Formula & Case & Method & Remark & ¹⁷O quadrupole coupling constant [MHz] \\
\hline
monoclinic HfO2 & Si-Si pair (SiHf–SiHf), charge +1, spin 1/2, about C1 symmetry, nucleus: O with 3 Hf at 2.02 to 2.17 Å, 4.8 Å from the atom with the most spin & PBEsol on HSE06 geometries & the sign means little, as η is near 1 & -0.53 \\